DFT results

Compound, Symmetry, System, Theory, Result, experiment
Hf1 Se1 Te1, "P3m1, no. 156", "two-dimensional structure, 1 ML", MS2, E_vac − E_CBM 4.79 eV, -
PtSTe, P3m1, "(11-20) surface, 7.7 Å film", PBEsol, avg. NN distance rNN 2.431 angstrom; vertical distance between the film's topmost and bottommost nuclei 6.087 angstrom; closest atom–atom distance 2.283 angstrom, -
Ca2 K5 P3, "I4/mmm, no. 139", -, r2SCAN, stiffness matrix element C44 14.18 GPa; ν_VRH 0.234; longitudinal acoustic velocity (polycrystalline average) 4.865 km s⁻¹; shear sound speed (polycrystalline) 2.867 km s⁻¹; ΘD (elastic) 300.5 K, -
Bi1 Sb1 Te3, "R3m, no. 160", "two-dimensional structure, number of layers: 2", PBE+D3(BJ), cleaving energy 0.47 J m⁻², -
Ge1 Si1 Ti1, "Fdd2, no. 43", "(100) slab, 3.7 Å slab", PBEsol, avg. NN distance rNN 2.485 angstrom; vertical distance between the film's topmost and bottommost nuclei 2.783 angstrom; closest atom–atom distance 2.457 angstrom, -
Co1 Cu3, "C2/c, no. 15", "(001) slab, 7.0 Å slab", PBEsol, theoretical bandgap 0.00 eV, -
HfO2, P42/nmc, "(100) surface, 7.2 Å film", MACE-MPA-0 (machine-learned potential), surface formation energy 0.97 J m⁻², -
ordered Cs0.5Na0.5Cl, "R-3m, no. 166", -, PET-MAD-S 1.6 (machine-learned potential), volume per atom 30.7 Å³ per atom, -
rock-salt lead selenide, "Fm-3m, no. 225", "(001) slab, 9.2 Å slab", HSE03, theoretical bandgap 1.08 eV, "bulk PbSe (rocksalt, Fm-3m): band gap = 0.26 eV (direct)"
AgCrTe2, P-3m1, -, AM05, DOS within ~0.2 eV of EF 0.288 states/eV per atom; average vF 4.338 10⁵ m/s; electron spin polarization in an energy window around EF 61.72 %; highest spin magnetic moment among all atomic sites 3.161 μ_B, -
Hf2 O8 Si1 Sn1, "I-4m2, no. 119", -, PBE, longitudinal acoustic velocity (polycrystalline average) 6.225 km s⁻¹; shear sound speed (polycrystalline) 2.922 km s⁻¹; ΘD (elastic) 425.7 K, -
Ge1 O6 Si1 Sn1, "P1, no. 1", "neutral vacant O site (site 6 of 6), periodic cell with 27 atoms", HSE06@PBE, theoretical widest gap in the density of states around EF 4.418 eV; theoretical energy gap between occupied and unoccupied states 4.418 eV, -
C2 Ta1 Ti1, "P4/mmm, no. 123", -, PBE, DOS within ~0.4 eV of EF 0.303 states/eV per atom, -
Co1 Ni2 Si6, "P-3m1, no. 164", -, PET-OMat-S (machine-learned potential), volume per atom 13.1 Å³ per atom, -
Pd2Ni3, I4/mmm, "(110) surface, 3.8 Å film", PBE, avg. NN distance rNN 2.412 angstrom; vertical distance between the film's topmost and bottommost nuclei 1.978 angstrom; closest atom–atom distance 2.332 angstrom, -
silver carbonate (Ag2CO3), "P21/m, no. 11", "(001) slab, 9.8 Å slab", r2SCAN, theoretical Eg (direct) 1.598 eV, -